formula, space group, system, functional, remark, result
Si(001)-2x1:Cl, -, "reaction Ge (second layer) + Si (top layer) → Ge (top layer) + Si (second layer) (direct exchange between the top two layers; the two bonded atoms swap places directly, with no adatom or vacancy to help), 2.36 nm² supercell", r²SCAN+rVV10, -, zero-point energy correction to the activation energy -0.05 eV; zero-point vibrational energy (ZPVE) correction to the reaction energy 0.00 eV
(0001)-oriented β-Si3N4 with surface concentrations of 6.0 × 10¹⁴ OH/cm² and 6.0 × 10¹⁴ NH/cm², -, "Si atom (in C3H9Si; bonded to 3 C, and to O of the surface) of the adsorbed product of the step O-H* + SiMe3(NMe2) → O-SiMe3* + HNMe2, adsorption density 0.67 nm⁻²", HSE06 ΔSCF on r²SCAN+rVV10 geometries, "its lab check passed, but had no case like this; the surface is metastable, as it has a lower form; the product may have lower forms", "Si 2p3/2 core ionization energy (relative to the vacuum level of the surface with no adsorbate, calibrated using one experimental peak) 106.53 eV; binding energy offset of the silicon 2p3/2 photoemission peak from the substrate's own peak -0.62 eV"
one Mo atom on free-standing graphene with a six-atom hole (one ring) whose 6 rim atoms are replaced by N, -, -, RPBE on r²SCAN+rVV10 geometries, the same calculation in r2SCAN+rVV10 missed its lab check, "E_ads at the most favorable site, referenced to the isolated atom, positive for binding 4.47 eV; energy at the global minimum site vs. adatom on the pristine sheet -4.64 eV"
gas-phase ion-pair formation e⁻ + In(C5Me5)Me2 → In(C5Me5)Me⁺ + CH3⁻ + e⁻, -, -, r²SCAN-D4//ωB97X-D3(BJ), not checked against measurements, "Eth (thermochemical, 0 K) 7.83 eV"
polar Pca2₁ phase of ZrO2 with 6.25 cat.% La and compensating vacancies on 1.56% of O sites, -, "zero pressure, one Zr30La2O63 SQS", HSE, not checked against measurements, bulk modulus (Voigt–Reuss–Hill average) 191 GPa; shear modulus (Voigt–Reuss–Hill average) 95 GPa
elementary step CHCHCHC* + * → CCHCHC* + H* on Rh(111), -, -, harmonic transition-state theory on optB88-vdW//rev-vdW-DF2, the same calculation in rev-vdW-DF2 missed its lab check on barriers, "log10(k1/s⁻¹), forward step, T = 200 °C 10.2; log10(k1/s⁻¹), forward step, T = 300 °C 10.7; log10(k1/s⁻¹), forward step, T = 400 °C 11.1; log10 kb (s⁻¹ per site, unit coverages) at 300 °C 8.1"
pair of neutral Se and Y atoms in vacuum, -, "state: lowest found, energy reference: free atoms", scalar-relativistic PBE0, not checked against measurements, interatomic potential at 0.3 Å 8435.5 eV; interatomic potential at 0.35 Å 5700.4 eV; interatomic potential at 0.4 Å 3941.6 eV; interatomic potential at 0.45 Å 2831.3 eV; interatomic potential at 0.5 Å 2107.0 eV; interatomic potential at 0.6 Å 1132.8 eV
the gas-phase protolysis Si(CH3)3(N(CH3)2) + CH3OH → Si(CH3)3(OCH3) + HN(CH3)2, -, -, ωB97X-D3(BJ), -, length of the reacting Si–N bond in the first reactant 1.74 angstrom; Mayer bond order of the reacting Si-N bond in the first reactant 1.07; Si partial charge in the first reactant (Hirshfeld scheme) 0.41 e; R_H–O (reacting bond in reactant 2) 0.96 angstrom; MBO(H–O) for the reacting bond in the second reactant 0.98
antiparallel bilayer of GaSe in AbbA CbbC stacking, -, "sites labeled bottom to top, uppercase for anions and lowercase for cations", rev-vdW-DF2, not checked against measurements, interlayer C-mode frequency (rigid-layer approximation) 13.8 cm-1; interlayer breathing mode frequency in the rigid-layer approximation 23.7 cm-1
reaction Al(CF3)Cl(g) + e⁻ → AlCl(g) + CF3⁺(g) + 2e⁻, -, -, r²SCAN-D4//ωB97X-D3(BJ), not checked against measurements, "Eth (thermochemical, 0 K) 10.52 eV"
one Sc atom on free-standing pristine monolayer 1T-PtSe2, -, at the transition state for passing through, r²SCAN+rVV10, -, atom-to-midplane distance of the sheet 1.33 angstrom; net Bader charge of Sc 1.67 e; closest Sc–Se distance 2.52 angstrom; closest Sc–Pt distance 2.55 angstrom; distortion energy of the sheet 3.09 eV
pristine Cu(111), -, "ordered monolayer of the sulfonic acid C10H5F17O3S (R-SO3H → RSO3* + ½ H2, R = 1H,1H,2H,2H-perfluorodecyl), molecules packed at 3.64 per nm², 2 to a cell", rev-vdW-DF2, this kind of calculation missed its lab check, "monolayer thickness d between the uppermost atoms of the uncoated substrate and of the molecules, neglecting H 15.1 angstrom"
adsorbed SiH2 on Si-terminated tetragonal MoSi2(112), -, -, optB88-vdW//rev-vdW-DF2, the same calculation in rev-vdW-DF2 missed its lab check, formation energy relative to SiH4(g) and H2(g) -0.55 eV
thermal atomic layer deposition of PtSi from sequential PtF6 and SiH3CH3 pulses on the silicon-terminated PtSi(011) surface (lattice parameters b < a < c), -, "doses: 10 Pa for 2 s then 100 Pa for 10 s, with 5 s purges", a mean-field microkinetic model on optB88-vdW//rev-vdW-DF2 (worse than guessing on published processes), "this model missed its lab check; some by-products' volatility is assumed; saturation is unsure, as dense layers rebuild the surface; self-limited growth, off the film's composition", net Pt loading per cycle at T = 200 °C 1.5 atoms/nm²; net Si loading per cycle at T = 200 °C 0.24 atoms/nm²
gaseous Ir(thd)(CO)⁻, -, "doublet, anion of: carbonyl(2,2,6,6-tetramethyl-3,5-heptanedionato)iridium", ωB97X-D3(BJ), -, minimum center–ligand bond length r(Ir–O) 2.115 angstrom; largest Ir–O separation between centre and ligand 2.349 angstrom; r(Ir-C) (center to ligand) 1.779 angstrom; smallest carbon–iridium–oxygen angle 107 deg; largest carbon–iridium–oxygen bond angle 172 deg; O–Ir–O interatomic angle 81 deg
"two-step (AB) thermal ALD of Ru on single-crystal Ru(0001), A = Ru3(CO)12, B = CH3CH2OH", -, "doses: 10 Pa for 2 s then 100 Pa for 10 s, with 5 s purges", a mean-field microkinetic model on optB88-vdW//rev-vdW-DF2 (worse than guessing on published processes), "this model missed its lab check; the model has no sink for the precursor's carbon, so any that stays limits growth; unlimited, CVD-like growth from an endless supply of gas, with solid C favoured", net Ru loading per cycle at T = 100 °C 2.2 atoms/nm²; net Ru loading per cycle at T = 200 °C 1800 atoms/nm²; net Ru loading per cycle at T = 300 °C 160000 atoms/nm²; net Ru loading per cycle at T = 400 °C 140000 atoms/nm²
wurtzite GaN, P63mc, "P on N's site next to a vacancy of Ga, in its lowest form at each charge", r²SCAN, not checked against measurements, "lowest principal value of the force dipole tensor at defect charge q = -3, Fermi level at the top of the valence band (positive when it dilates the crystal) 9.2 eV; elastic dipole tensor, middle principal component, q = -3, EF at VBM, positive if the defect expands the lattice 12.3 eV; largest eigenvalue of the defect force-dipole tensor at charge -3, with the Fermi level at the valence band edge (positive when the defect expands the lattice) 21.7 eV"
hydroxyl-terminated α-Al2O3(0001) (15.3 μ-OH/nm²), -, "band of the bend of OH bonded to two Al and Mo (the 2nd highest in wavenumber of 4 such; one mode per cell) at the reacting site after the step O-H* + MoOCl4 → O-MoOCl3* + HCl, 1.4 nm² surface cell", GGA-PBEsol, "not checked against measurements; the product may have lower forms; rough, from few k-points", "absolute IR intensity A per cell (E ∥ surface, both directions summed) 240 km/mol"
gaseous W(OH), -, name: hydroxotungsten, ωB97X-D3(BJ), a ground state's spin is unsure, d(W–O) 1.842 angstrom
"ZrO2:Y,Ta (6.25 and 6.25 cat%, respectively) in the monoclinic P21/c phase", -, "epitaxially strained to the (001) plane of the polar phase at -2% biaxial strain, in its own lowest-energy orientation, single Zr28Y2Ta2O64 SQS", r²SCAN+rVV10, -, Bader charge of Y (average) 2.23 e; Bader charge of Zr (average) 2.68 e; Bader charge of Ta (average) 3.03 e; Bader charge of O (average) -1.34 e
bimolecular gas-phase exchange Ir(CH2CHCH2)(CO)3 + AlH3 → IrH(CO)3 + AlH2(CH2CHCH2), -, -, PBE0-D3(BJ)//ωB97X-D3(BJ), not checked against measurements, molar reaction enthalpy ΔrH at T = 298 K -12.6 kJ mol⁻¹
F-for-O substitution in amorphous Ga-Zn oxide with 2 Ga to every 1 Zn, -, "site: O, original coordination: 3 Ga (1.87, 1.90, 1.94 Å), Fermi level: CBM, reference states: ½F2 and ½O2", DD-PBE0, a learned potential made the glass; not checked against measurements; one site in one model, formation energy of the defect in the +1 charge state 1.36 eV; formation energy of the defect in the -1 charge state 0.00 eV
a CuInP2S6-type monolayer of CuInP2Se6, -, "relaxed from a polar start, dipole pointing up", LDA, not checked against measurements, "lattice constant 6.303 angstrom; geometric thickness (between the outermost planes of atomic centers) 3.44 angstrom; 2D polarization Pz (+z upward, normal to the layers) 2.760 pC/m; electrostatic potential step ΔV (upper minus lower vacuum) 0.312 V"
"zinc- and niobium-codoped wurtzite GaN, with 8.33% and 4.17% of cation sites occupied, respectively", -, "zero pressure, one Ga42Zn4Nb2N48 SQS", LDA, not checked against measurements, electromechanical coupling coefficient k_t² 2.1 %
amorphous In-Ga-Zn oxide (In:Ga:Zn = 1:4:1), -, "O atom (neighbours Ga at 1.79 Å (which has 4 O), Zn at 2.02 Å (4 O), In at 2.14 Å (5 O); H at 2.22 Å; 2.22 Å from the defect) at interstitial H (charge -1; as H on metal; nearest metals Ga at 1.5 Å, Zn at 1.7 Å, Ga at 2.9 Å, Ga at 3.3 Å and Ga at 3.4 Å)", r²SCAN, such values missed their lab check; a learned potential made the glass; usually not the lowest form at this charge, ¹⁷O C_Q 5.54 MHz; quadrupolar asymmetry 0.36
WSi2, I4/mmm, "Li migration by the vacancy mechanism, on Si's site, paired with a vacancy of Si", PBEsol on r²SCAN geometries, not checked against measurements; activation energies built on it missed their lab check, "activation energy for migration within the (001) plane 0.43 eV; upper bound on the migration barrier for three-dimensional diffusion 2.08 eV; E_saddle,max (solute hops) − E_min (solute–vacancy pair) 0.30 eV"
amorphous indium-gallium oxide (3:1 In:Ga), -, "O atom (bonded to 4 In; to 3 In without the defect; 3.99 Å from the defect) at interstitial H (charge -1; as H on metal; nearest metals In at 1.8 Å, In at 1.9 Å, Ga at 2.8 Å, Ga at 3.2 Å and In at 3.5 Å)", HSE06 on r²SCAN geometries, such values missed their lab check; a learned potential made the glass; usually not the lowest form at this charge, ¹⁷O C_Q -3.13 MHz
the aqueous equilibrium [Ga(H2O)6]³⁺ + C3H4N2 ⇌ [Ga(C3H4N2)(H2O)5]³⁺ + H2O, -, "ligand, in any protonation state: imidazole", ωB97M-V/C-PCM//B3LYP-D4 with no outer waters, the same calculation in ωB97M-V/SMD missed its lab check, log10 K_assoc at T = 25 °C 10.4
surface site with coordination number 5 on α-AlF3(01-12), -, "ligand transfer F* + SiCl2(CH3)2 → Cl* + SiFCl(CH3)2, which hands Cl to a top Al atom (originally bonded to 5 F), 1.92 nm² supercell", r²SCAN+rVV10, the ligand ends on another atom, "zero-point vibrational energy correction to the overall reaction energy, separated reactants to separated products 0.00 eV"
amorphous InGaZnO4 (cooled at 3 K/ps), -, "Ga atom (bonded to 4 O; 3.44 Å from the defect) at interstitial H (charge +1; as a hydroxyl; nearest metals Ga at 2.3 Å, In at 2.5 Å, In at 2.8 Å, In at 3.1 Å and Zn at 3.2 Å)", HSE06 on r²SCAN geometries, "such values missed their lab check; a learned potential made the glass; the sign means little, as η is near 1", C_Q(⁷¹Ga) -23.1 MHz
clean C54-TiSi2(001) surface, -, "reaction BuPO3H2 → O2P(OH)Bu* + H* (by O-H scission; BuPO3H2 = butylphosphonic acid), in-plane cell area 1.57 nm², pressure of the gas 10 Pa", transition-state theory on r²SCAN+rVV10, this method missed its lab check on sticking probabilities; the slab has a lower form, "Arrhenius activation energy of the reaction from the adsorbed state at 250 °C 0.37 eV; log10 of the prefactor of the reaction from the adsorbed state in s⁻¹ at 250 °C 13.7; log10 of the first-order rate constant for reaction of the adsorbed species, in s⁻¹, at 250 °C 10.2; log10 of the reaction probability at 250 °C 0.0"
a-SiO2 with a surface OH coverage of 4.1 per nm², -, "reaction O-H* + Ir(acac)3 → O-Ir(acac)2* + Hacac (Ir(acac)3 = tris(acetylacetonato)iridium) at a full inhibitor layer of (dimethylamino)trimethylsilane (bound by SiMe3(NMe2) + H* → SiC3H9* + C2H7N; 2.8 per nm²), in-plane cell area 1.45 nm², pressure of the gas 10 Pa", transition-state theory on r²SCAN+rVV10, "not checked against measurements; crowded by its periodic images; from a constrained structure, not a true saddle; one patch of a glass that a learned potential made; the final products' energy is unknown; the slab has a lower form; with estimated vibrations", "log10 of the net rate per site in s⁻¹ at 150 °C, ignoring competing reactions -50.8; log10 of the net rate per site in s⁻¹ at 250 °C, ignoring competing reactions -41.9; log10 of the net rate per site in s⁻¹ at 350 °C, ignoring competing reactions -35.9"